First-principles data

Li2Pt2CuZn (P-6m2); HSE06, intrinsic part, bands filled at 300 K; intrinsic spin Hall conductivity calculated with HSE06 111 ħ/e S/cm; SHC for spin along the spin-current direction (HSE06) 182 ħ/e S/cm